Formula; System; Functional; Remark; Result
short-circuited Ru(0001)/Hf0.5Zr0.5O2(111)/Ru(0001) capacitor with a polar Pca2_1 film; 6 cation planes thick, ordered alloy, hcp Ru strained to fit the film, abrupt single-domain model, polarization counted from cubic fluorite, with Zn in place of all the outermost cations and 1 O removed for each outermost cation at its top interface; r2SCAN+rVV10; not checked against measurements; "difference in electron barrier height averaged over both contacts (upward minus downward polarisation) -0.24 eV; energy per unit area for upward polarization relative to downward -0.40 J/m2; V_top for equally stable P↑ and P↓ states (first order) 0.64 V"
a shorted capacitor of polar (Pca21) Hf0.5Zr0.5O2 (111) between Pt(111) electrodes; 6 cation planes thick, ordered alloy, fcc Pt strained to fit the film, abrupt single-domain model, polarization counted from cubic fluorite, with W in place of all the outermost cations and 1 O added for each outermost cation at its top interface; r2SCAN+rVV10; "not checked against measurements; an electrode reconstructed; sensitive to spin"; difference in electron barrier height averaged over both contacts (upward minus downward polarisation) -0.22 eV
short-circuited TiN(111)/Al0.67Sc0.33N(0001)/TiN(111) capacitor with a wurtzite film and Ti-terminated electrodes; 8 cation planes thick, ordered alloy with zigzag chains of the rarer cation, rock-salt TiN strained to fit the film, abrupt single-domain model, with Ru in place of the metal of the electrode's first plane at its top interface; PBEsol on r2SCAN+rVV10 geometries; "not checked against measurements; the electrode is strained by up to 5.6%; an electrode reconstructed"; "difference in electron barrier height averaged over both contacts (upward minus downward polarisation) -0.40 eV; energy per unit area for upward polarization relative to downward -1.98 J/m2"
short-circuited TiN(111)/Pca2_1-Hf0.5Zr0.5O2(001)/TiN(111) heterostructure with each electrode terminated by its Ti plane; 8 cation planes thick, ordered alloy, rock-salt TiN strained to fit the film, abrupt single-domain model, polarization counted from cubic fluorite, with Ta in place of the metal of the electrode's first plane at its top interface; PBEsol on r2SCAN+rVV10 geometries; not checked against measurements; "difference in electron barrier height averaged over both contacts (upward minus downward polarisation) 0.37 eV; energy per unit area for upward polarization relative to downward -0.19 J/m2"
shorted Hf0.5Zr0.5O2-based FeCAP (Pca21 phase, (111) orientation) with Ir(111) electrodes; 6 cation planes thick, ordered alloy, fcc Ir strained to fit the film, abrupt single-domain model, polarization counted from cubic fluorite, with 1/2 N added for each outermost cation at its top interface; r2SCAN+rVV10; not checked against measurements; "difference in electron barrier height averaged over both contacts (upward minus downward polarisation) -0.35 eV; energy per unit area for upward polarization relative to downward -0.15 J/m2; V_top for equally stable P↑ and P↓ states (first order) 0.25 V"